We ran r2SCAN+rVV10 on rhombohedral Bi6Na5Te12 in R-3m, No. 166 and found that its magnetic moment is 0.00 μB/atom.

When orthorhombic Ce2BaO4 in Cmcm, No. 63 is calculated with r2SCAN meta-GGA, the mean atomic volume is 17.7 Å3/atom.

When the (21-30) face of hexagonal Zn5Sr in P6/mmm, No. 191 is calculated with r2SCAN meta-GGA, the surface energy per unit area is 0.98 J m-2.

When hexagonal Nb3Cs2Se6 in P63/mcm, No. 193 is calculated with r2SCAN meta-GGA, the computed VBM–CBM gap is 0.00 eV.

When LaRu2P2 in I4/mmm is calculated with r2SCAN meta-GGA, the crystallographic density Dx is 7.52 g cm⁻³, the energy above the convex hull of competing phases is -86 meV atom⁻¹, the cohesive energy of the solid is 5.81 eV per atom and the Fermi-level density of states is 0.55 per eV per atom.

When tetragonal PdRuFe7V in P4mm, No. 99 is calculated with r2SCAN meta-GGA (remark: the magnetic order is undecided), the magnetic moment is 0.00 μB/atom.

When As on Se's site in LiPb3SiSe4Cl3 in P63 is calculated with the study of a defect (r2SCAN, against HSE06's band edges, with one trapped carrier's self-interaction removed), the E_f(defect) at EF = (EV + EC)/2 for the most favorable chemical potentials is 0.69 eV and the E_peak of the acceptor emission is 1.66 eV.

When hexagonal V3CuCa2Ba3O13 in P63/m, No. 176 is calculated with r2SCAN meta-GGA, the formation energy is -2.91 eV per atom.

When the (0001) face of rhombohedral yttrium oxyfluoride is calculated with r2SCAN meta-GGA, the valence band maximum below the vacuum level is 6.72 eV.

When interstitial H in B2TeF6 in C2 is calculated with the study of a defect in HSE06 (with r2SCAN+rVV10's lattice and size correction), the H⁺ interstitial formation energy at the valence band edge with respect to gas-phase H2 (HSE06 hybrid functional) is 1.07 eV.

When tetragonal Ac2NaO2 in I4/mmm, No. 139 is calculated with r2SCAN+rVV10, the mean atomic volume is 31.6 Å3/atom.

We ran r2SCAN meta-GGA on rhombohedral TiTl2F6 in R-3m, No. 166 and found that its weighted surface energy of the Wulff shape is 0.11 J m-2, its largest {hkl} Wulff area fraction is 52 %, its flatness of the equilibrium crystal shape is 1.18, its elongation of the equilibrium crystal shape is 1, its sphericity of the Wulff shape is 0.86 and its ΔEf (5 nm particle) is -2.968 eV per atom.